First-principles data

Q: What does transition-state theory on rev-vdW-DF2//r2SCAN+rVV10 give for the reaction O-Hf(OEt)3* → O-HfH(OEt)2* + MeCH=O (β-hydride elimination; following O-H* + Hf(OEt)4 → O-Hf(OEt)3* + EtOH; the grafted Hf is bonded to one O and one OH of the surface) on α-cristobalite SiO2(101) with 4.9 single silanols per nm² (1.63 nm² cell) (remark: not checked against measurements; the products lie above the transition state; the saddle may be that of another motion)?
A: The log10 of the rate constant in s⁻¹ at 100 °C is -11.7, the log10 of the rate constant in s⁻¹ at 200 °C is -6.6, the log10 of the rate constant in s⁻¹ at 300 °C is -3.2 and the log10 of the rate constant in s⁻¹ at 400 °C is -0.8.

Task: estimate the transition-state theory on r2SCAN+rVV10 result for the reaction O-H* + MoO2Cl2 → O-MoO2Cl* + HCl (first ligand exchange) on Si(111), with one OH on each top Si atom (1.15 nm² cell) (remark: this method missed its lab check on barriers).
Answer: log k (base 10, s⁻¹) referenced to the adsorbed state, T = 300 °C 6.6 and log k (base 10, s⁻¹) referenced to the adsorbed state, T = 400 °C 7.6

Task: estimate the transition-state theory on HSE06-D3(BJ)//r2SCAN+rVV10 with a ωB97M-V cluster correction result for the reaction H* + H* → H2(g) (recombinative desorption) at the two atoms of one dimer (Si-H and Si-H) on hydrogen-terminated Si(001)-2×1 surface with one germanium atom on the nearest equivalent top-layer site that is not bonded to the reacting site (2.36 nm² cell) (remark: r2SCAN+rVV10 missed its lab check on barriers).
Answer: log10 of the rate constant in s⁻¹ at 400 °C -7.5, log10 of the rate constant in s⁻¹ at 600 °C -2.7, log10 of the rate constant in s⁻¹ at 800 °C 0.3 and log10 of the rate constant in s⁻¹ at 1000 °C 2.4